## CdZnSSe [No. 160], neutral V_Zn defect (site 2 of 4), 48-atom cell, μi = μi(pure element)
MACE-MPA-0 (machine-learned potential) results
ΔEf: 2.76 eV

## LiMgH3 [No. 148], Co_Li defect, 1 out of 8
r2SCAN results
theoretical largest gap near EF: 2.414 eV
theoretical occupied-unoccupied gap: 2.414 eV

## RbScTl2Cl6 [No. 146], Co_Tl defect (site 1 of 2), 1 out of 6
BEEF-vdW results
remark: doubtful: it includes the strain energy of another functional's geometry
energy of substitution: 3.01 eV

## Sc4RhPd2Ag [No. 166]
HSE06 results
remark: doubtful: it includes the strain energy of another functional's geometry
E_form: -0.90 eV atom⁻¹

## ZrAgAl [P63/mmc], Zn substituting for Al, 1 in 12
PBEsol results
density of states within about 0.4 eV of the Fermi energy: 0.701 states/eV per atom

## CaBi2RuO6 [No. 146], Pb_Bi defect (site 1 of 2), 1 out of 6
TASK results
density of states within about 0.4 eV of the Fermi energy: 0.236 states/eV per atom
near-EF spin polarization: -99.85 %
net μ_spin per cell: 7 μB
maximum local spin moment: 1.919 μB

## Cs2PdAuO4 [No. 38]
BEEF-vdW results
density of states within about 0.2 eV of the Fermi energy: 0.748 states/eV per atom

## Ra2LuSbO6 [No. 225], neutral Lu_i defect, 30-site supercell
r2SCANh results
theoretical largest gap near EF: 2.701 eV
theoretical occupied-unoccupied gap: 0.000 eV
maximum local spin moment: 0.092 μB

## Nb4InSiC2 [No. 187], neutral Nb_In defect, 32-atom cell, μi = μi(pure element)
PBEsol results
ΔEf: 0.89 eV

## HfNbPtS6 [No. 156], neutral Pt_Nb defect, 36-site supercell
rMS-RPBEl results
density of states within about 0.4 eV of the Fermi energy: 0.222 states/eV per atom

## Rb3LaCl6 [R-3], Hf substituting for La, 1 in 4
PBEsol results
energy of substitution: 3.26 eV

## Pb4SnS3Se2 [No. 8]
HSE06 results
theoretical lowest direct bandgap: 0.757 eV

## Sr3ZnIn [No. 63], (001) face, 8.5 Å thick film
HSE06 results
remark: doubtful: it includes the strain energy of another functional's geometry
surface energy: 0.51 J m-2

## Ta7Mo [P4/mmm], Hf substituting for Mo, 1 in 4
r2SCAN+SOC results
remark: doubtful: it includes the strain energy of another functional's geometry
energy of substitution: 0.57 eV

## Ca2Ni2Zn [No. 71], (100) face, 8.2 Å thick film
PBEsol results
surface energy: 1.07 J m-2

## BaZnIn3 [No. 107], Mg_Zn defect, 1 out of 5
PBEsol results
density of states within about 0.4 eV of the Fermi energy: 0.372 states/eV per atom

## niobium hemicarbide [No. 164], Ga_Nb defect, 1 out of 18
optB86b-vdW results
density of states within about 0.4 eV of the Fermi energy: 0.477 states/eV per atom

## Mn2IrN [No. 187], (11-20) face, 6.6 Å thick film
PBEsol results
remark: doubtful
vacuum work function: 4.40 eV

## BaZn2Sb2 [No. 164], (11-20) face, 6.8 Å thick film
HSE06 results
theoretical bandgap energy: 1.02 eV

## Fe5Ga [No. 12], (010) face, 8.0 Å thick film
HSE06 results
theoretical bandgap energy: 0.00 eV

## Ca2NbN3 [No. 36]
HSE06 results
unit cell dimension a: 11.32 Å
b-axis length: 6.699 Å
unit-cell edge length c: 5.106 Å

## LiMnF4 [No. 14], (110) face, 8.5 Å thick film
HISS results
net magnetization: 0.67 μB per atom

## Co2GaGe2 [No. 164], (0001) face, 18.9 Å thick film
r2SCAN results
mean nearest-neighbour distance: 2.378 Å
slab thickness between the outermost nuclei: 17.41 Å
min. internuclear distance: 2.331 Å

## K2CdSbH [No. 11], (010) face, 9.6 Å thick film
HSE06 results
electron affinity: 1.76 eV

## V7PbAl4C4 [No. 187], pair in the middle configuration
PET-OMAD-S (machine-learned potential) results
pair association energy (negative favors association): 0.181 eV

## Fe5Co6Si [No. 71]
WC results
density of states within about 0.4 eV of the Fermi energy: 0.836 states/eV per atom
near-EF spin polarization: -58.21 %
maximum local spin moment: 2.879 μB

## ZrTiSn [No. 129], Na_Zr defect, 1 out of 8
PET-MAD-S 1.6 (machine-learned potential) results
energy of substitution: 1.65 eV

## YSc7N8 [No. 225], neutral V_Sc defect (site 2 of 2), 32-atom cell, μi = μi(pure element)
PET-MAD-S 1.6 (machine-learned potential) results
ΔEf: 9.65 eV

## Pb7S3Se4 [No. 12], N_S defect (site 2 of 2), 1 out of 9
HSE06 results
theoretical largest gap near EF: 0.738 eV
theoretical occupied-unoccupied gap: 0.000 eV

## BaAgBiSe3 [No. 11]
r2SCAN results
atomic volume: 29.3 Å³/atom

## La13Zn2 [P-1], Ga substituting for Zn, 1 in 4
HSE06 results
remark: doubtful: it includes the strain energy of another functional's geometry
energy of substitution: -0.59 eV

## Fe3Pt [I4/mmm], (100) surface, 9.1 Å film
PBEsol results
mean nearest-neighbour distance: 2.526 Å
slab thickness between the outermost nuclei: 7.339 Å
min. internuclear distance: 2.492 Å